First-principles data

## bixbyite In<sub>2</sub>O<sub>3</sub>, point defect Os<sub>In</sub>, charge +3, spin 1, on the In site with 6 O at a mean 2.19 Å, about C2 symmetry, nucleus: In with 6 O at 2.10 to 2.38 Å, 3.92 Å from the atom with the most spin, mean of 2 alike
HSE06 results
remark: the isotropic part lacks core polarization
¹¹⁵In isotropic hyperfine constant: 6.31 MHz
¹¹⁵In dipolar hyperfine coupling T (A∥ = A<sub>iso</sub> + 2T): 0.41 MHz

## zinc-blende InP, point defect Mn<sub>In</sub>, charge -1, spin 5/2, about Td symmetry, nucleus: In with 4 P at 2.55 to 2.56 Å, 7.22 Å from the atom with the most spin, mean of 12 alike
DD-PBE0 on HSE06 geometries results
remark: the isotropic part lacks core polarization
¹¹⁵In isotropic hyperfine constant: 1.30 MHz
¹¹⁵In dipolar hyperfine coupling T (A∥ = A<sub>iso</sub> + 2T): 0.05 MHz